First-principles data

reaction Ru(CH2CHCHCH2)(PhEt)* + O* → Ru(PhEt)* + CH2CHCHCH2O* on Ru(0001), PhEt: ethylbenzene / harmonic transition-state theory on optB88-vdW//rev-vdW-DF2 (remark: the same calculation in rev-vdW-DF2 missed its lab check on barriers; only an estimate, as no saddle converged) / log₁₀(k1/s⁻¹), forward step, per site with θ = 1 for each adsorbed reactant, T = 200 °C -7.6 / log₁₀(k1/s⁻¹), forward step, per site with θ = 1 for each adsorbed reactant, T = 300 °C -4.0 / log₁₀(k1/s⁻¹), forward step, per site with θ = 1 for each adsorbed reactant, T = 400 °C -1.4 / lg(k_rev/s⁻¹) at 300 °C, site-normalised, unit coverages -3.4
a-SiO₂ slab with 4.1 surface OH per nm², full inhibitor layer of CF3C2H4SH (bound by CF3C2H4SH + OH* → C3H4SF3* + H2O), 1.45 nm² slab cell, inhibitor loading 3.4 molecules/nm² / r²SCAN+rVV10 (remark: one patch of a glass that a learned potential made; the full layer is unfavourable at 200 °C and 100 Pa; the slab has a lower form; this layer may not form) / slab E_HOMO (vacuum level = 0) -6.66 eV / slab CBM vs. vacuum -2.25 eV
cubic NW [Pm3̄m, no. 221], nickel-on-tungsten substitution / RPBE on r²SCAN geometries (remark: not checked against measurements) / solution energy of Ni relative to bulk Ni and bulk W 2.31 eV
gaseous Fe(dmamp)2, dmamp: 1-dimethylamino-2-methyl-2-propoxo / ωB97M-V//PBE0-D3(BJ) (remark: a ground state's spin is unsure) / spin multiplicity of the lowest-energy spin state 5
CHF₂ adsorbed on the Ir(211) surface / optB88-vdW//rev-vdW-DF2 (remark: the same calculation in rev-vdW-DF2 missed its lab check) / formation energy E_f with respect to gaseous HF, CH₄ and H₂ 1.25 eV
amorphous In-Ga-Zn oxide (In:Ga:Zn = 3:2:1), In atom (bonded to 6 O; to 5 O without the defect; 3.11 Å from the defect) at interstitial H (charge -1; as a hydroxyl; nearest metals Zn at 2.5 Å, Ga at 2.5 Å, In at 2.7 Å, In at 2.8 Å and Ga at 3.0 Å) / LAK on r²SCAN geometries (remark: such values missed their lab check, which had only other elements; a learned potential made the glass; metals trap two of the electrons, and in HSE06 such forms are almost never as stable as charge +1) / ¹¹⁵In C_Q -262 MHz
adlayer of HfCp on Hf/N-terminated HfN(100), 1.03 nm² surface supercell / rev-vdW-DF2 (remark: not checked against measurements; lies above a mixture of thinner and denser layers in rev-vdW-DF2) / E_f per adsorbate at 1.9 nm⁻² (average, referenced to Hf(s), CH₄(g) and H₂(g)) 4.64 eV / E_f per adsorbate at 2.9 nm⁻² (average, referenced to Hf(s), CH₄(g) and H₂(g)) 4.31 eV
electron-induced heterolysis Co(SiH₃)(CO)₄ → Co(CO)₄⁺ + SiH₃⁻ in the gas phase / r²SCAN-D4//ωB97X-D3(BJ) (remark: not checked against measurements; the double hybrid and the other functionals disagree; a ground state's spin is unsure) / thermodynamic threshold energy at 0 K 9.33 eV
initially clean Al(111) after adsorption of 3.6 I atoms per nm², surface unit cell of 0.83 nm² / r²SCAN+rVV10 / initial mean Bader charge of surface Al later bonded to 1 added I 0.01 e / q_Al from Bader analysis, averaged over surface Al with 1 bonded added I, after modification 0.33 e / starting mean length of the surviving Al–Al back bonds at surface Al to which 1 added I will be bonded 2.833 Å / average backbond length to Al after the modification for surface Al bound to 1 of the added I (intact backbonds only) 2.852 Å
polar orthorhombic ZrO₂ (space group Pca2_1) with 12.5% of the cations replaced by Sc and 6.25% of the anions replaced by F, 0 GPa, one Zr₂₈Sc₄O₆₀F₄ quasirandom supercell, spatially uniform +P to −P switching, tetragonal pathway / LDA (remark: not checked against measurements) / switching barrier Eb 43.8 meV per formula unit / end-point energy difference of the switching path (final minus initial) at fixed dopant arrangement 5.6 meV per formula unit / Ps = ΔP/2 along the c axis 51.2 μC cm⁻²
cubic Mo [Im3̄m, no. 229], freestanding 1.01-nm-diameter nanowire oriented along the [100] direction, 16 atoms/cell, 300 K, I ∥ wire axis / PBEsol + non-self-consistent spin-orbit coupling on rescaled r²SCAN geometries (remark: not checked against measurements) / ballistic conductance 13.5 G₀ / ballistic electrical conductance divided by cross-section area 1.34 ×10¹⁵ S/m² / ballistic conductance per area normalized to the bulk value 1.03 / bulk-normalized conductivity (CRTA, same τ as bulk) 0.630
gas-phase reaction InBr3(py) → InBr3 + pyridine, py: pyridine / a collision-limit estimate on CCSD(T)//PBE0-D3(BJ) (remark: not checked against measurements) / log10(k∞,max/s⁻¹) at 200 °C 3.5 / log10(k∞,max/s⁻¹) at 300 °C 6.0 / log10(k∞,max/s⁻¹) at 400 °C 7.8
single Cr atom on free-standing graphene with a divacancy, 4 rim atoms replaced by N and O in turn / HSE06+rVV10 on r²SCAN+rVV10 geometries (remark: the same calculation in r2SCAN+rVV10 missed its lab check) / −ΔE_ads at the most stable site, relative to the free atom 3.70 eV / ΔE at the most stable site, relative to an adatom on the defect-free sheet -3.44 eV
single gas-phase pair of neutral Rh and W atoms, lowest electronic state found, head-on collision, vs. center-of-mass energy / scalar-relativistic ωB97M-V (remark: not checked against measurements; lacks spin-orbit coupling, which matters here) / apsis of the collision at 1 eV 1.716 Å / apsis of the collision at 3 eV 1.661 Å / apsis of the collision at 10 eV 1.541 Å / apsis of the collision at 30 eV 1.378 Å / apsis of the collision at 100 eV 1.160 Å
InGaZnO₄ (amorphous), Zn atom (with a share of the trapped electrons; neighbours O at 1.92 and 1.95 Å; nearest metal Ga at 2.40 Å; 4.44 Å from the defect) at an O vacancy holding one H (charge -1; as H on metal; the missing O was bonded to 2 Ga and 2 Zn; nearest metals Zn at 2.0 Å, Ga at 2.0 Å, Zn at 2.0 Å, Ga at 2.4 Å and Zn at 3.3 Å) / LAK on r²SCAN geometries (remark: such values missed their lab check; a learned potential made the glass; metals trap two of the electrons, and in HSE06 such forms are almost never as stable as charge +1) / ⁶⁷Zn quadrupolar coupling constant C_Q 49.1 MHz / electric field gradient asymmetry parameter 0.26
monoclinic Ga₂O₃, carbon-on-oxygen substitution, charge +4, on the O site with 3 Ga at 1.84 to 1.94 Å, atom: Ga with 4 O at 1.84 to 2.36 Å and 1 Ga at 2.55 Å, 1.1 Å from the defect / r2SCAN / ground-state q_Bader(Ga) 1.14 e / Bader charge difference Δq of Ga (defective minus pristine crystal) -0.77 e